Calculated properties

When Ta1 W3(100) [Immm, No. 71] (9.5 Å film) is calculated with HSE06, the work function Φ is 4.2 eV.

We ran PBEsol on the (101) surface of Ta4CoSi [P4/mcc] (3.9 Å film) and found that its work function Φ is 4.3 eV.

When niobium hemicarbide(010) [Pnma, No. 62] (9.2 Å film) is calculated with r²SCAN, the work function Φ is 3.3 eV.

When the (001) surface of Co4Ni [Immm] (6.1 Å film) is calculated with PBEsol+SOC, the work function Φ is 4.6 eV.

We ran v2-sregTM on phosphorus substituting for antimony in a sheet of Ge1 Sb1 Te3 (1 in 8) and found that its work function Φ is 5.0 eV.

We ran r²SCAN on a thin (110)-oriented layer of Ag2 Rh1 Sr4 (about 13 Å thick (on the ordered crystal's own axes), with Ba for the outermost Sr) and found that its work function Φ is 2.3 eV.

We ran r²SCAN on Nb3 Ta8(110) [C2/m, No. 12] (4.4 Å film) and found that its work function Φ is 4.1 eV.

We ran PBEsol on Hf1 Mg3 Pd4(110) [P4/mmm, No. 123] (11.5 Å film) and found that its work function Φ is 4.1 eV.